Computed values

At the DFT-HSE06 level, Ag2ZnSnS2Te2 (space group Fmm2) (remark: doubtful: the gap is so narrow that the bands may be inverted) shows a hole mass (harmonic mean over directions) of 0.478 m_e. At the DFT-PBEsol level, TeSO4 (space group Ima2) shows a hole mass (harmonic mean over directions) of 2.793 m_e. According to AM05, CuInSiTe4 (space group I-4) has a hole mass (harmonic mean over directions) of 0.237 m_e. According to DFT-PBEsol, Al2 Bi1 P1 (space group I-42d, tetragonal) has a hole mass (harmonic mean over directions) of 0.203 m_e, a shear modulus (Hill average) of 32.62 GPa, a Young's modulus (Hill average) of 83.30 GPa, an elastic constant C11 of 92.23 GPa, an elastic constant C12 of 45.87 GPa and an elastic constant C13 of 48.48 GPa. At the DFT-PBEsol level, CdZn2S2Te (space group P3m1) (remark: doubtful: the gap is so narrow that the bands may be inverted) shows a hole mass (harmonic mean over directions) of 0.186 m_e. According to DFT-r2SCAN, Al4 As4 Ca1 Se1 (space group R3m, rhombohedral) has a hole mass (harmonic mean over directions) of 0.380 m_e. According to DFT-r2SCAN, Cd1 P4 Si2 Zn1 (space group I-4, tetragonal) has a hole mass (harmonic mean over directions) of 0.352 m_e. According to DFT (LDA), Ca1 F6 Pd1 (space group Fm-3m, cubic) (remark: doubtful) has a hole mass (harmonic mean over directions) of 4.328 m_e.